Compound, Theory, Remark, "Φm,eff [eV]"
"a-Al2O3–crystalline OsV interface, interfacial oxygen 7 nm⁻²", DFT-r2SCAN, a learned potential made the glass; this method failed its lab check, 4.882
a-HfO2–crystalline CdRh interface, DFT-r2SCAN, a learned potential made the glass; this method failed its lab check, 4.640
crystalline HfScN2 on amorphous HfSiO4 with 4.5 O/nm² between them, DFT-r2SCAN, a learned potential made the glass; this method failed its lab check, 4.661
a-ZrO2–largely disordered Y3Nb interface, DFT-r2SCAN, a learned potential made the glass; this method failed its lab check, 3.530